First-principles data

PET-OMat-S (machine-learned potential) predicts that Ta4Co3Ir3Al6 [Fmm2] has an isotropic aggregate V$_S$ of 2.141 km s⁻¹ and a θ$_D$ from the mean sound velocity of 293.7 K.
DFT-r2SCAN predicts that monoclinic InGaAlB$_2$Sb$_5$ [#8] has a formation energy referenced to the Cm phases of InGaAl$_3$Sb$_5$ and InGaB$_3$Sb$_5$ of 43.99 meV/atom.
MACE-MPA-0 (machine-learned potential) predicts that a (100) slab of monoclinic AuSnAs [#5] (d$_{slab}$ = 6.7 Å) has a specific surface energy of 0.34 J m-2.
DFT-PBEsol predicts that a (11$\bar{2}$0) slab of trigonal KPtO$_6$I [#149] (d$_{slab}$ = 10.4 Å) has an electron affinity (EA) of 5.43 eV.
DFT-HSE06 gives monoclinic Ag$_3$SF$_2$ [#12] a density of states within about 0.4 eV of the Fermi energy of 0.203 states/eV per atom.
mTASK predicts that Ir substituting for Al in Ti2AlC MAX phase [P63/mmc] (1 in 8) has a density of states within about 0.4 eV of the Fermi energy of 0.434 states/eV per atom.
DFT-PBEsol predicts that BaMg [Pmma] has a unit-cell edge length a of 6.058 Å, a b-axis lattice constant of 4.284 Å, a lattice parameter c of 6.058 Å, a crystal density of 3.414 g/cm3, a nearest-neighbor distance averaged over all atoms of 3.709 Å and an average distance from Mg to its 8 nearest neighbors of 3.710 Å.
DFT-r2SCAN gives the (10-10) surface of Hf3PtAl3Ge2 [P-62m] (17.6 Å film) a density of states within about 0.2 eV of the Fermi energy of 0.519 states/eV per atom.
SevenNet-0 (machine-learned potential) gives AlIn2GaP3Sb [Pm] a polycrystalline shear modulus in the Voigt-Reuss-Hill approximation of 22.01 GPa, a Young's modulus E in the Hill approximation of 58.25 GPa, an ω$_{max}$(Γ) of the simulation cell of 369.1 cm⁻¹, a formation energy referenced to the Amm2 phases of In$_3$GaP$_3$Sb and Al$_3$GaP$_3$Sb of 8.167 meV/atom, an isotropic Poisson ratio (VRH) of 0.323 and a Vickers hardness (empirical model) of 3.324 GPa.
PET-OMAD-S (machine-learned potential) gives LuLi3Ag2 [C2/m] a bulk modulus of 41 GPa.
DFT-HSE06 gives a (10$\bar{1}$1) slab of rhombohedral Zn$_4$Al [#166] (d$_{slab}$ = 9.6 Å) a work function φ of 4.11 eV.
DFT-PBEsol predicts that hexagonal Ti$_2$Mn$_3$Si [#194] has a bulk modulus of 226 GPa.